Calculated properties

yttrium-doped tetragonal HfO2 (P42/nmc) with a dopant cation fraction of 6.25%, compensating oxygen vacancies at a site fraction of 1.56% and the dopants filling neighboring cation planes one by one along the polar phase's c direction (stress-free, Hf30Y2O63 cell) was studied in DFT-HSE06 (remark: not checked against measurements; the tetragonal cell is distorted, and is tetragonal only on average), where its shortest lattice parameter of the pseudocubic cell equals 5.088 angstrom, its median of the three pseudocubic lattice parameters equals 5.095 angstrom and its longest pseudocubic lattice parameter equals 5.160 angstrom. Gd,Ti-codoped m-Hf0.5Zr0.5O2 (P21/c), 6.25% Gd and 3.12% Ti per cation site, compensating V_O on 1.56% of O sites (stress-free, one quasi-random Zr15Hf14Gd2TiO63 cell) was studied in DFT-r2SCAN (remark: not checked against measurements), where its shortest lattice parameter of the pseudocubic cell equals 5.166 angstrom, its median of the three pseudocubic lattice parameters equals 5.216 angstrom and its longest pseudocubic lattice parameter equals 5.319 angstrom. Within r2SCAN+rVV10, tetragonal (P42/nmc) Hf0.5Zr0.5O2 with Ce on 6.25% of the cation sites (clamped to the polar phase's (111) plane at +2% biaxial strain, in its own lowest orientation, one quasi-random Hf15Zr15Ce2O64 cell) (remark: not checked against measurements; the tetragonal cell is distorted, and is tetragonal only on average) is found to have a shortest lattice parameter of the pseudocubic cell of 5.104 angstrom, a median of the three pseudocubic lattice parameters of 5.139 angstrom and a longest pseudocubic lattice parameter of 5.249 angstrom. Within DFT-r2SCAN, t-phase Hf0.5Zr0.5O2 (space group P42/nmc) with 6.25 cation% Ti (clamped to the polar phase's (001) plane at -2% biaxial strain, in its own lowest orientation, one quasi-random Hf15Zr15Ti2O64 cell) (remark: not checked against measurements; the tetragonal cell has distorted in this method) is found to have a shortest lattice parameter of the pseudocubic cell of 4.930 angstrom, a median of the three pseudocubic lattice parameters of 5.160 angstrom and a longest pseudocubic lattice parameter of 5.167 angstrom.